Task: estimate the DFT (r2SCAN) result for V3In2Sn5 [Fmm2].
Answer: magnetization M 0.00 μ_B/atom

Task: estimate the r2SCAN+U result for Cs2LiCu3F12 [R-3m].
Answer: shear modulus 29 GPa and Young's modulus 74 GPa

Task: estimate the DFT (r2SCAN) result for trigonal Ti6Mn6Co3Ga2Si [P-3m1].
Answer: volume per atom 13.7 A^3/atom

Q: What does r2SCAN+U give for monoclinic SrBiCoSbO6 [Pc]?
A: The largest atom-resolved magnetic moment is 2.60 μ_B, the spontaneous magnetization is 0.00 T and the energy of the lowest non-ferromagnetic order relative to the ferromagnetic state is -8 meV per magnetic atom.

Q: What does DFT (r2SCAN) give for monoclinic BaMoS3 [P21/m]?
A: The volume per atom is 27.0 A^3/atom.

Task: estimate the r2SCAN+rVV10 result for the (110) face of tetragonal LiHg2GaS4 [I-4].
Answer: surface energy 0.58 J/m^2

Task: estimate the r2SCAN+rVV10 result for AgHf2Se4 [Fd-3m].
Answer: volume per atom 24.3 A^3/atom

Q: What does DFT (r2SCAN) give for monoclinic HfWN3 [C2/m] (no spin)?
A: The computed Eg (direct) is 0.29 eV.

Q: What does DFT (r2SCAN) give for ZrMoN2 [P63/mmc]?
A: The volume per atom is 11.0 A^3/atom.

Q: What does DFT (r2SCAN) give for the (01-15) face of rhombohedral BeCrN2 [R3m] (no spin) (remark: may be polar)?
A: The surface energy is 2.52 J/m^2.

Q: What does DFT (r2SCAN) give for Zn3InSi [I4mm]?
A: The magnetization M is 0.00 μ_B/atom.

Q: What does r2SCAN+rVV10 give for tetragonal TaSe [I4/mmm]?
A: The magnetization M is 0.00 μ_B/atom.